Calculated properties

| Crystal | Case | Theory | Remark | d_min(Ga–N) [Å] | Largest bonded Ga–N distance [Å] | Interatomic distance of the Ga-C bond (substrate to adsorbate) [Å] |
|---|---|---|---|---|---|---|
| clean GaN(10-10) | surface Ga atom (bonded to 3 N, and to C of the adsorbate; 0.2 Å above the adsorbate-free surface's top heavy atom) beside reacted SiMe3(NMe2) (split into C4H12NSi (on Ga and N) and CH3 (on Ga)), θ = 1.01 nm⁻² | r²SCAN+rVV10 | other products may be lower | 1.97 | 2.06 | 1.98 |